Task: estimate the rev-vdW-DF2 result for the band of the bend of OH bonded to Al and Si (one mode per cell) at the reacting site after the step O-SiMe3* + AlMe2(OiPr) → O-AlMe(OiPr)* + SiMe4 (earlier: SiMe3(NMe2) binds at O-H and loses NMe2 as HNMe2) on hydroxylated (101) face of α-cristobalite SiO2 with 4.9 OH nm⁻² present as single silanols (1.6 nm² per periodic cell) (remark: not checked against measurements; the product may have lower forms).
Answer: per-cell infrared absorption intensity for light polarized normal to the surface 91 km/mol

Q: What does RPBE//r2SCAN+rVV10 give for the etch step (*Si)(*SiH)SiBr2 → the surface without it + SiBr2(g) (SiBr2 leaving; once the site has reacted with 1 HBr) on H-terminated Si(110) (one H per surface Si atom) (A_cell = 1.25 nm²) (remark: not checked against measurements)?
A: The ΔE_rxn to the adsorbed (pre-desorption) products is -0.07 eV.

Task: estimate the rev-vdW-DF2 result for the dissociation of adsorbed SiF3CH3 into adsorbed SiF2CH3 and adsorbed F on the Si-terminated (021) surface of ZrSi2 (c < a < b setting) (remark: not checked against measurements).
Answer: reaction energy with each species adsorbed separately -0.69 eV

Q: What does DFT-PBEsol give for W diffusion along the (21-31) twin boundary in hcp Ru (remark: the same calculation in r2SCAN missed its lab check)?
A: The vacancy-mediated migration barrier of substitutional W on Ru sites along [-12-1-3], as an W–vacancy pair is 2.11 eV, the migration barrier of the pair of substitutional W and a vacancy on Ru sites (in the plane, perpendicular to [-12-1-3]) is 2.11 eV, the Em of the W interstitial/interstitialcy along [-12-1-3] is 1.62 eV and the migration barrier of the W interstitial or interstitialcy (in the plane, perpendicular to [-12-1-3]) is 2.12 eV.

Q: What does DFT (r2SCAN) give for Ga-on-Hf substitutional defect near the amorphous HfO2/amorphous InGa3Zn2O8 heterointerface (1.5 Å from interface 2 in a-HfO2, coordinated by 6 O) (remark: one site in one model; shallow levels aren't counted; includes a wider rearrangement of the stack)?
A: The most stable defect charge state with the Fermi energy at the amorphous InGa3Zn2O8 valence-band edge is 1 e and the charge state of lowest formation energy at the conduction band minimum of amorphous InGa3Zn2O8 is -1 e.

Q: What does DD-PBE0 on HSE06 geometries give for Ti incorporated on the Ga sublattice neighboring the H interstitial in β-Ga2O3 (charge +1, spin 1/2, on the Ga site with 6 O at a mean 2.00 Å, about C1 symmetry, nucleus: Ti with 6 O at 1.95 to 2.21 Å, part of the defect and with the most spin) (remark: transition-metal guests' couplings missed their lab check; the orbital term is left out, and may be large)?
A: The axial component of the ⁴⁷Ti hyperfine tensor, (A∥ − a_iso)/2 is 17.9 MHz.

Task: estimate the HSE06-D3(BJ)//r2SCAN+rVV10 result for the reaction O-H* + InCp → O-In* + CpH (first ligand exchange) on a-InGaZnO4 at a surface coverage of 6.9 OH/nm² (A_cell = 1.16 nm²) (remark: not checked against measurements; one patch of a glass that a learned potential made).
Answer: reaction energy with reactants and products at infinite separation -0.25 eV, reaction energy from isolated reactants to adsorbed products (before desorption) -0.80 eV and desorption energy of the gas-phase product 0.56 eV

Task: estimate the PW6B95-D3(BJ)//ωB97X-D3(BJ) result for the ligand redistribution SnH(CH3)3(g) + SiH4(g) → SnH2(CH3)2(g) + SiH3CH3(g) (remark: not checked against measurements).
Answer: ΔH‡(298 K) relative to separated reactants on the singlet surface 244.8 kJ/mol

Q: What does hybrid DFT (HSE06) give for Na incorporated on the Zn sublattice neighboring S incorporated on the O sublattice in zincite (ZnO) (charge 0, spin 1/2, about C3v symmetry, nucleus: Zn with 3 O at 1.93 to 1.96 Å and 1 S at 2.28 Å, 2.28 Å from the atom with the most spin, mean of 3 alike) (remark: this charge is never the stable one; the isotropic part lacks core polarization)?
A: The ⁶⁷Zn HFC tensor eigenvalue of least magnitude is -10.8 MHz, the middle ⁶⁷Zn A-tensor principal value (ordered by magnitude) is -11.7 MHz and the ⁶⁷Zn principal hyperfine coupling constant (largest in magnitude) is -15.3 MHz.

Task: estimate the PBEsol ΔSCF on HSE06 geometries result for a Ga atom (bonded to 3 O at 1.79 to 1.83 Å and 1 F at 1.93 Å; bonded to the added F; 0.6 Å into the amorphous InGaZnO4 from the interface) at an O vacancy with added 2 F (charge 0; 2.4 Å into the amorphous Al2O3 from the interface) in a stack of amorphous Al2O3 film on amorphous InGaZnO4 (remark: atoms' shifts narrowly missed their lab check; one small model of the interface).
Answer: Ga 2p core-electron binding energy shift (ΔCEBE), zeroed at the interior average of the amorphous InGaZnO4 film without the defect 0.32 eV, initial-state Ga 2p CLS vs. the mean line of the defect-free a-InGaZnO4 interior 0.09 eV and Ga 2p final-state shift, referenced to the mean peak position in the interior of the pristine amorphous InGaZnO4 0.23 eV

Q: What does rev-vdW-DF2 with HSE06 band edges give for Y incorporated on the Ga sublattice in luzonite Ga0.75Al0.25As (P-43m) (ordered alloy, chemical potentials referenced to the elemental phases) (remark: not checked against measurements)?
A: The defect formation energy at mid-gap is -0.15 eV and the ground-state defect charge for EF − EV = Eg/2 is 0.00 e.

Q: What does r2SCAN on HSE06 geometries give for Lu on Hf's site in HfO2 (Pca21) (charge 0, spin 1/2, about C1 symmetry) (remark: a lower, rearranged state exists; the defect's images may have set the spin's place; the electron may be partly the host's own)?
A: The total hafnium spin population is -0.04 electrons, the total lutetium spin population is 0.01 electrons and the total oxygen spin population is 1.03 electrons.